First-principles data

| compound | space group | system | method | calculated band gap [eV] |
|---|---|---|---|---|
| Au-In-Bi compound AuIn8Bi2 | - | (100)-oriented slab, thickness ≈ 8 Å, indices referred to the ordered cell, Ag substituted for the outermost In | r²SCAN | 0.0 |
| Ca-Au-Ga compound CaAuGa | C2/m | (001) surface plane, 10.7 Å thick layer | HSE | 0.0 |
| Cr-Pt compound CrPt5 | Cm | - | MS-PBEl | 0.0 |
| lanthanum iodide (La2I5) | P21/m | - | SOGGA | 0.0 |
| Fe-Pd-Zn compound FePd2Zn | - | (110)-oriented slab, ~8 Å thick | vdW-DF-cx | 0.0 |
| yttrium zirconium arsenide (YZrAs) | P4/nmm | - | AM05 | 0.0 |
| cementite-type Cr3C | - | (010) surface plane, 13.2 Å thick layer | r²SCAN | 0.0 |
| Cu2 Se3 Si1 | Cc | - | PBEsol+U | 0.7 |
| yttrium aluminum gallium oxide (Y4AlGa3O12) | P-1 | - | HSE | 6.3 |
| CrRu2 | C2/m | (001) surface, 18.1 Å film | r²SCAN | 0.0 |
| calcium platinum phosphide (Ca2PtP) | - | (010)-oriented slab, thickness ≈ 9 Å, indices referred to the ordered cell, Ba substituted for the outermost Ca | r²SCAN | 0.0 |
| cadmium mercury magnesium oxide (CdHgMgO3) | Cc | - | GGA-PBEsol | 0.2 |